With r2SCAN+D3(BJ), we obtain for S3Se4TeZr4 (space group Cm) a mean distance from the Zr site to its 6 nearest neighbours of 2.689 Å. With AM05, we obtain for Fe2GeS2Se (space group Pc) (remark: doubtful) a hole mass (harmonic mean over directions) of 0.766 m_e.